1. monoclinic SmVO3 in P21/c, monoclinic: r²SCAN+U electron effective mass 6.30 m₀
2. triclinic Sc(NH3)Br3 in P-1, triclinic, conduction electrons: r²SCAN + SOC (remark: The electrons are so heavy that they may hop rather than move in bands, which the calculation assumes) peak thermoelectric power factor per relaxation time at 600 K 4.7 ×10¹⁰ W/(m K² s), peak thermoelectric power factor per relaxation time at 900 K 4.9 ×10¹⁰ W/(m K² s)
3. tetragonal Zr5Co4Zn in P4/mmm, tetragonal: r²SCAN + SOC magnetocrystalline anisotropy K 0.019 MJ/m³, anisotropy energy E_ani 0.0050 meV per magnetic atom
4. Sc2(HPO3)3 in P63/m, at 300 K: r²SCAN median MFP of heat-carrying phonons 24 nm, median τ of heat-carrying phonons 7.6 ps
5. monoclinic MnTeSe4 in C2/m, monoclinic: r²SCAN + SOC magnetic hardness parameter κ 3.62
6. Cs5N2I4 in P2/m: r²SCAN+rVV10 shifted to the HSE06 gap optical anisotropy Δn (589 nm) 0.142, threshold energy for direct absorption of 1 per micrometer 2.23 eV
7. rhombohedral LaMg3Bi3 in R-3, rhombohedral, substitutional Ni on the Mg site: HSE (0/−) acceptor level above the valence band 0.10 eV, (0/−) acceptor level below the conduction band 0.95 eV
8. Sr2Zn4AlGe3 in P-4m2: r²SCAN universal anisotropy index A^U 0.06